Calculated properties

Q: What does r2SCAN+rVV10 give for adsorbed SiH3(NiPr2) on bare W(110) (coverage 0.88 per nm², intact) (remark: partly dissociated, with a bond stretched by over 18%; at best metastable, as a reacted form is lower in r2SCAN+rVV10)?
A: The adsorbate net charge from Bader analysis is -0.65 e and the change in work function on adsorption (ΔΦ) is -0.84 eV.

Task: estimate the rev-vdW-DF2 result for PF3 adsorbed on Rh(111) precovered with 6.0 N per nm² (1.01 nm² cell) (remark: the layer rearranges into a lower form than its reference).
Answer: q_ads (Bader) 0.14 e, ΔΦ_ads -0.09 eV and highest unscaled harmonic adsorbate frequency ω_max 849 cm-1

Q: What does r2SCAN+rVV10 give for bis(1-dimethylamino-2-methyl-2-propoxo)germanium adsorbed on hydroxylated α-Al2O3(0001), with 15.3 bridging OH per nm² (coverage 0.73 per nm², intact)?
A: The adsorbate net charge from Bader analysis is 0.05 e and the ΔE_vac on adsorption is -0.52 eV.

Q: What does r2SCAN+rVV10 give for H adatom on clean GaN(10-10) (coverage 1.01 per nm²)?
A: The adsorbate net charge from Bader analysis is 0.36 e, the ΔE_vac on adsorption is -0.17 eV and the absolute net spin population of the adsorbate from Hirshfeld analysis is 0.01 μ_B.

Task: estimate the r2SCAN+rVV10 result for SiMe3(NHSiMe3) adsorbed on Si(111), with one CH3 on each top Si atom (coverage 0.87 per nm², intact).
Answer: adsorbate net charge from Bader analysis 0.00 e and ΔE_vac on adsorption -0.16 eV

Q: What does r2SCAN+rVV10 give for dicobalt hexacarbonyl tert-butylacetylene adsorbed on TiN(111), with a full layer of O in the places of the next N, and H on one O in three (coverage 0.62 per nm², intact) (remark: an idealized termination)?
A: The adsorbate net charge from Bader analysis is -0.02 e and the change in work function on adsorption (ΔΦ) is 0.27 eV.

Task: estimate the r2SCAN+rVV10 result for Mo(CO)6/Ge(100)-p(2×2), clean surface with buckled dimers (coverage 0.78 per nm², intact) (remark: at best metastable, as a reacted form is lower in r2SCAN+rVV10).
Answer: adsorbate net charge from Bader analysis -0.09 e and ΔE_vac on adsorption -0.08 eV

Task: estimate the rev-vdW-DF2 result for cyclo[CH(Si)CHCHCHCH] adsorbed on Sc/Si-terminated ScSi(010) (axes c < a < b) (remark: some starts fell apart, so it may be short-lived).
Answer: q_ads (Bader) -0.96 e, adsorbate-induced work function change, one adsorbate per 1.16 nm² 0.15 eV and highest unscaled harmonic adsorbate frequency ω_max 3111 cm-1

Q: What does rev-vdW-DF2 give for Si(CH3)(N(C(CH3)(NCH3))(CH3)) adsorbed on Co(0001)?
A: The q_ads (Bader) is 0.15 e, the adsorbate-induced work function change, one adsorbate per 0.85 nm² is -1.87 eV and the highest unscaled harmonic adsorbate frequency ω_max is 3076 cm-1.

Q: What does rev-vdW-DF2 give for SiF adsorbed on Si-terminated C54-TiSi2(111)?
A: The q_ads (Bader) is -0.34 e, the adsorbate-induced work function change, one adsorbate per 1.36 nm² is 0.15 eV and the highest unscaled harmonic adsorbate frequency ω_max is 815 cm-1.

Q: What does rev-vdW-DF2 give for Co(CH3CH(CH3)NCHCHNC(CH3)CH3)(iPr-dad) adsorbed on Al/Co-terminated CoAl(110) (iPr-dad: 1,4-diisopropyl-1,4-diazabutadiene) (remark: the program warned about an electronic state)?
A: The q_ads (Bader) is -2.79 e, the adsorbate-induced work function change, one adsorbate per 1.6 nm² is -1.53 eV and the highest unscaled harmonic adsorbate frequency ω_max is 3064 cm-1.

Q: What does r2SCAN+rVV10 give for CH3 adsorbed on bare NiAl(110) (coverage 1.08 per nm², intact)?
A: The adsorbate net charge from Bader analysis is -0.61 e, the change in work function on adsorption (ΔΦ) is -0.42 eV and the absolute net spin population of the adsorbate from Hirshfeld analysis is 0.00 μ_B.